Computed values

We ran r2SCAN on KHCO2 in Cmcm, No. 63 and found that its ⟨q_Bader⟩(K) is 0.88 e, its ⟨q_Bader⟩(H) is 0.05 e, its ⟨q_Bader⟩(C) is 1.69 e and its ⟨q_Bader⟩(O) is -1.31 e.

When intermetallic NbV2Al2 in C2/m, No. 12 is calculated with r2SCAN, the ⟨q_Bader⟩(Nb) is -0.10 e, the ⟨q_Bader⟩(V) is 0.17 e and the ⟨q_Bader⟩(Al) is -0.12 e.

We ran r2SCAN on Li6ReO6 in P-1 and found that its ⟨q_Bader⟩(Li) is 0.89 e, its ⟨q_Bader⟩(Re) is 2.82 e and its ⟨q_Bader⟩(O) is -1.36 e.

We ran r2SCAN on intermetallic LiRhIn2 in Fm-3m, No. 225 and found that its ⟨q_Bader⟩(Li) is 0.85 e, its ⟨q_Bader⟩(Rh) is -1.15 e and its ⟨q_Bader⟩(In) is 0.15 e.